Computed values

Q: What does r²SCAN give for Zn19Hf11Zr8TaN40 (space group Cm)?
A: The bulk modulus B_0 is 189 GPa.

Task: estimate the r²SCAN result for ScV2O4 (space group Fd-3m).
Answer: average volume per atom 11.3 Å³/atom

Q: What does r2SCANh give for Cu12Zn6TiSi5Te12S12 (space group C2)?
A: The computed band gap E_g is 1.49 eV.

Q: What does r2SCAN+rVV10 give for full-Heusler Ru2TiSi?
A: The ρ is 8.78 g cm⁻³, the energy relative to competing phases is -141 meV/atom and the cohesive energy per atom is 6.76 eV per atom.

Task: estimate the r2SCANh result for BaCu16Hg7Ge8S32 (space group P-42m).
Answer: formation enthalpy -0.47 eV per atom

Task: estimate the r²SCAN result for the (001) surface of MnFeCo2 (space group P4/mmm).
Answer: surface energy σ 2.35 J m-2

Task: estimate the the study of doping limits (r2SCAN, against HSE06's band edges) result for Ba2Sr2Zr3O8Se2 (space group I4/mmm).
Answer: lowest Fermi level attainable by p-type doping, referenced to the VBM 0.13 eV and n-type doping limit below the conduction band minimum -0.01 eV

Task: estimate the GGA-PBEsol result for Hf2Nb2C3As (space group P63/mmc).
Answer: average volume per atom 13.1 Å³/atom

Task: estimate the r²SCAN result for a perovskite LaWN3(02-21) slab.
Answer: surface energy σ 1.46 J m-2

Q: What does GGA-PBEsol give for Ti2NbN4 (space group Cmmm)?
A: The average volume per atom is 10.7 Å³/atom.

Task: estimate the r²SCAN result for CoCuAl2 (space group Fm-3m).
Answer: ρ 6.02 g cm⁻³, energy relative to competing phases 64 meV/atom, cohesive energy per atom 4.29 eV per atom and total DOS at the Fermi energy 0.38 per eV per atom

Q: What does GGA-PBEsol give for Hf6OsSb2 (space group P-62m)?
A: The magnetic moment per atom is 0.00 Bohr magnetons per atom.

Q: What does r²SCAN give for LiMgAl4V6O16 (space group R-3m)?
A: The ρ is 4.24 g cm⁻³, the energy relative to competing phases is 25 meV/atom, the cohesive energy per atom is 6.13 eV per atom and the total DOS at the Fermi energy is 0.22 per eV per atom.

Task: estimate the r2SCAN+rVV10 result for CsIr4Al3Sb (space group P4/nmm).
Answer: magnetic moment per atom 0.00 Bohr magnetons per atom

Q: What does r²SCAN give for a TiFeCoSi(01-18) slab (space group R-3m)?
A: The surface energy σ is 2.32 J m-2.

Task: estimate the r²SCAN result for an α-TeO2(1 0 1) slab.
Answer: surface energy σ 0.36 J m-2